Formula; Space group; System; Functional; Remark; Result
aqueous cleavage of the Si-O bond of SiF-O at a corner of the cage Si4O6, whose other corners bear H (a cluster model of SiO2) by water; -; 3 additional explicit water molecules, pure water, associative mechanism; LC-ωPBE-D3(BJ)/SMD//B3LYP-D4; this method missed its lab check; "maximum Gibbs energy rise from the reactants or any minimum to a later transition state at 25 °C 32.1 kJ mol⁻¹; log10 k (Eyring, per bond, k in s⁻¹, 25 °C, pure water) 7.2"
elementary step RhF₂* → RhF* + F* at the Al/Rh-terminated (110) surface of RhAl; -; -; r²SCAN+rVV10//rev-vdW-DF2; "the same calculation in rev-vdW-DF2 missed its lab check; further bonds break past the saddle"; ETS − EIS, with the adsorbed reactant as initial state 0.61 eV
hydroxylated α-Al₂O₃(0001) (15.3 bridging OH/nm²); -; "Hf atom (in C12H30HfN3; bonded to 3 N, and to 3 O of the surface) of the adsorbed product of the step O-H* + Hf(NEt2)4 → O-Hf(NEt2)3* + HNEt2, surface coverage 0.73 nm⁻²"; r²SCAN ΔSCF on r²SCAN+rVV10 geometries; "not checked against measurements; the product may have lower forms; less sure for a transition metal in a compound"; "core-level Hf 4f7/2 binding-energy shift (relative to Hf bonded to 4 N in gaseous Hf(NEt2)4) -0.58 eV; initial-state part of the Hf 4f7/2 shift (relative to Hf bonded to 4 N in gaseous Hf(NEt2)4) 0.01 eV; final-state (screening) part of the Hf 4f7/2 shift (relative to Hf bonded to 4 N in gaseous Hf(NEt2)4) -0.59 eV"
strontium-doped HfO₂, antipolar orthorhombic phase (Pbca), 3.12% of cation sites doped, 1.56% of oxygen sites vacant as compensation; -; εxx = εyy = -1% referred to the polar phase's (111) plane, this phase's own lowest-energy orientation, one SQS realization, Hf₃₁SrO₆₃; DFT-LDA; not checked against measurements; "shortest edge length of the pseudo-cubic unit cell 4.947 Å; bpc (apc ≤ bpc ≤ cpc) 5.010 Å; pseudocubic long-axis length 5.172 Å"
gas-phase reaction GaMe3(SMe2) → GaMe3 + Me2S; -; -; a collision-limit estimate on PBE0-D3(BJ); not checked against measurements; "log₁₀ of the upper-bound high-pressure-limit rate coefficient in s⁻¹ at 200 °C 11.4; log₁₀ of the upper-bound high-pressure-limit rate coefficient in s⁻¹ at 300 °C 12.4; log₁₀ of the upper-bound high-pressure-limit rate coefficient in s⁻¹ at 400 °C 13.1"
c-Si; -; hydrogen–gallium complex (Hᵢ–Ga_Si), defect charge 0, Cs point symmetry; RPBE at r²SCAN's lattice; -; d(H–Si) at the defect (64-atom host supercell, 1 k-point) 1.523 Å
Al₆Re; Cmcm; chemical (antisite) disorder, LRO parameter 0.75, ordered = 1, random = 0; DFT (PBEsol); the perfect host distorts too; "typical dNN(Re–Re) 3.79 Å; typical distance d(Re–Al) to the closest Al atom 2.53 Å; typical dNN(Al–Al) 2.66 Å"
bromine replacing one silicon atom 4.5 Å beneath the tetragonal MoSi₂(110) surface terminated by molybdenum and silicon; -; -; RPBE on rescaled rev-vdW-DF2 geometries; the same calculation in rev-vdW-DF2 missed its lab check on pure metals; energy to replace one silicon atom with bromine, referred to gaseous HBr less half a molecule of H₂ and to solid silicon 4.67 eV
GaN (P63mc) with Te on 1.39% of the N sites (6.1×10²⁰ cm⁻³); -; periodic array of neutral dopants, at the undoped r2SCAN lattice, no spin-orbit coupling; r2SCAN meta-GGA; not checked against measurements; Fermi energy measured from the bottom of the conduction band in the dopant-free host with as many added electrons and a uniform neutralizing background 0.970 eV
gaseous CuCp2⁻; -; singlet, rearranged, anion of: bis(cyclopentadienyl)copper; ωB97X-D3(BJ); -; E_ZPE 4.455 eV
Ir; Fm3̄m; Cu_Ir at the 60° 1/2⟨110⟩ dislocation, slip vector 1/2⟨110⟩ on (111), line sense along ⟨110⟩, one defect per 8.1 Å of dislocation length; DFT (PBEsol); the same calculation in r2SCAN missed its lab check in other metals; binding energy to the dislocation (positive = attractive) 0.59 eV
InF3(01-12); -; ligand transfer F* + SiCl2(CH3)2 → Cl* + SiFCl(CH3)2, which hands Cl to a top In atom (originally bonded to 6 F), 1.17 nm² cell; transition-state theory on rev-vdW-DF2//r²SCAN+rVV10; r2SCAN+rVV10 missed its lab check on barriers; "log10 of the rate constant (s⁻¹) from the adsorbed state at 150 °C 10.3; log10 of the rate constant (s⁻¹) from the adsorbed state at 250 °C 10.7; log10 of the rate constant (s⁻¹) from the adsorbed state at 350 °C 11.0"
H₂ on amorphous SiO₂ with 4.1 OH/nm²; -; associative (non-dissociative) adsorption at 0.69 nm⁻²; HSE06-D3//r²SCAN+rVV10; "the same calculation in r2SCAN+rVV10 missed its lab check; one small patch, and a learned potential made the glass; the surface is metastable, as it has a lower form"; adsorption energy, defined as E(adsorbate/surface) − E(surface) − E(free adsorbate) -0.14 eV
a-InGaO (In:Ga = 3:1); -; "O atom (bonded to 2 In and 1 Ga; 3.43 Å from the defect) at an O vacancy holding one H (charge +1; as H on metal; the missing O was bonded to 1 In and 2 Ga; nearest metals Ga at 2.1 Å, In at 2.3 Å, Ga at 2.7 Å, Ga at 3.3 Å and In at 3.5 Å)"; r2SCAN meta-GGA; "such values missed their lab check; a learned potential made the glass"; "¹⁷O QCC (C_Q) 5.80 MHz; η (EFG) 0.67"
amorphous indium gallium zinc oxide with an atomic ratio of In:Ga:Zn = 2:1:3; -; "In atom (bonded to 5 O; to 6 O without the defect; 2.51 Å from the defect) at interstitial H (charge -1; as a hydroxyl; nearest metals In at 2.5 Å, Zn at 2.7 Å, In at 2.8 Å, In at 2.8 Å and In at 3.1 Å)"; r2SCAN meta-GGA; "not checked against measurements; a learned potential made the glass; it may ionize in a larger cell; metals trap two of the electrons, and in HSE06 such forms are almost never as stable as charge +1; includes a lasting rearrangement of the glass; without the cell's charged background, about 0.2 eV higher per unit of positive charge; with the core hole its sign may differ"; "initial-state contribution to the In 1s binding energy shift from the average over In atoms in the defect-free film -0.06 eV; initial-state ΔBE(In 1s) vs. the same atom without the defect 0.18 eV"
Cu; Fm3̄m; freestanding 0.18 nm (100) film, 1 atom thick, at 300 K, current in the [011] direction; r2SCAN meta-GGA; not checked against measurements; "G_ball/W 3.22 G₀/nm; ballistic electrical conductance divided by cross-section area 1.39 ×10¹⁵ S/m²; Sharvin conductance per unit area relative to the bulk value 1.19; CRTA conductivity divided by the bulk value at identical τ 1.32"
tetragonal PbTiO₃ with a 180° domain wall parallel to (110); -; +1% epitaxial strain, polar axis along the film normal; LDA on r²SCAN+rVV10 geometries; not checked against measurements; domain wall energy density 158.4 mJ/m²
the reaction AlH(CH3)Cl* → Al(CH3)Cl* + H* on Al-terminated Al3Ta(110); -; -; harmonic transition-state theory on r²SCAN+rVV10//rev-vdW-DF2; the same calculation in rev-vdW-DF2 missed its lab check on barriers; "log10(kf/s⁻¹) at 200 °C 6.4; log10(kf/s⁻¹) at 300 °C 7.7; log10(kf/s⁻¹) at 400 °C 8.7; log10 of the reaction probability per gas-surface collision at 300 °C 0.0"
Si-doped monoclinic ZrO₂ (P21/c) with 18.8% of cation sites substituted; -; fully relaxed, single Zr₂₆Si₆O₆₄ SQS; r2SCAN meta-GGA; "not checked against measurements; the monoclinic phase is strongly distorted; a more distorted form of the stress-free monoclinic phase is lower"; "shortest edge length of the pseudo-cubic unit cell 5.053 Å; bpc (apc ≤ bpc ≤ cpc) 5.088 Å; pseudocubic long-axis length 5.345 Å"
reaction Rh(C2H4)2(Cp)* + O* → Rh(C2H4)2* + cyclo[CH(O)CHCHCHCH]* on Rh(111); -; -; harmonic transition-state theory on optB88-vdW//rev-vdW-DF2; "the same calculation in rev-vdW-DF2 missed its lab check on barriers; the barrier may be too low, as DFT didn't follow the whole path; only an estimate, as no saddle converged"; log10 of the reverse reaction rate per site in s⁻¹ at unit coverages and 300 °C -0.2
gas-phase reaction AsH2(OMe) → AsH3 + HCHO; -; -; transition-state theory on PBE0-D3(BJ); not checked against measurements; "log10 of the first-order rate coefficient at the high-pressure limit, in s⁻¹, at 200 °C -17.9; log10 of the first-order rate coefficient at the high-pressure limit, in s⁻¹, at 300 °C -12.5; log10 of the first-order rate coefficient at the high-pressure limit, in s⁻¹, at 400 °C -8.6"
polar orthorhombic (Pca21) ZrO₂ with Ti on 6.25% of the cation sites; -; εxx = εyy = +3% referred to the polar phase's (001) plane, this phase's own lowest-energy orientation, one SQS realization, Zr₃₀Ti₂O₆₄; r2SCAN meta-GGA; not checked against measurements; "shortest edge length of the pseudo-cubic unit cell 4.983 Å; bpc (apc ≤ bpc ≤ cpc) 5.204 Å; pseudocubic long-axis length 5.446 Å"
SiGe (F-43m) with Al on 0.926% of the Si sites (2.2×10²⁰ cm⁻³); -; ordered alloy, periodic array of neutral dopants, at the undoped r2SCAN lattice, no spin-orbit coupling; TASK on r²SCAN geometries; the same calculation in HSE06 missed its lab check; calculated doping-induced change in the separation of the host-like conduction and valence band edges -0.022 eV
bare TiN(100) slab; -; (cyclopentadienyl)tris(dimethylamido)hafnium adsorbed, in-plane cell area 1.16 nm²; rev-vdW-DF2//r²SCAN+rVV10; "not checked against measurements; crowded by its periodic images"; molecular E_ads, negative for exothermic adsorption -1.65 eV